Simulation summary

crystal; symmetry; system; theory; remark; result
H-decorated V_N near the interface between Al2O3 and GaN(0001); -; 4.1 Å into the GaN from interface 1, the Ga face, (0001), of GaN against Al2O3; TASK; "one site in one model; shallow levels aren't counted; the passivant doesn't stay bonded at the defect"; "energetically favoured charge state with EF at the top of the GaN valence band 2 e; thermodynamically stable charge state at EF = E_CBM in GaN 0.00 e"
Si2N2O; Cmc21; C substituting for N neighboring Al substituting for Si, charge 0, C1 symmetry, atom: the defect's C, with 2 Si and 1 Al as neighbours; DFT-r2SCAN; -; "largest eigenvalue of the on-site force-constant matrix (all other atoms held fixed) 34.3 eV/Å²; on-site IFC (intermediate axis, other atoms fixed) 26.7 eV/Å²; minimum principal value of the onsite force-constant tensor Φii (all other atoms clamped) 8.68 eV/Å²"
initially clean Cu(111) with 4.6 H atoms added per nm²; -; recoil ejection of Cu from the surface, kick along the outward normal to the Cu atom, which has 9 Cu-Cu and 2 Cu-H bonds to the surface and lies 0.91 Å below the highest atom, 0.66 nm² cell at 0 K, one trajectory after a recoil of 5.359 eV; r2SCAN molecular dynamics; -; "potential energy change at 132.06 fs 4.82 eV; potential energy change at 184.88 fs 4.95 eV"
exchange reaction SiBr2(CH3)2(g) + Al(CH3)3(g) → SiBr(CH3)3(g) + Al(CH3)2Br(g); -; -; transition-state theory with Eckart tunneling on PBE0-D3(BJ)//ωB97X-D3(BJ); not checked against measurements; "log10 of the high-pressure-limit rate constant (cm³ molecule⁻¹ s⁻¹) at 100 °C -27.4; log10 of the high-pressure-limit rate constant (cm³ molecule⁻¹ s⁻¹) at 200 °C -24.9; log10 of the high-pressure-limit rate constant (cm³ molecule⁻¹ s⁻¹) at 300 °C -23.3; log10 of the high-pressure-limit rate constant (cm³ molecule⁻¹ s⁻¹) at 400 °C -22.1"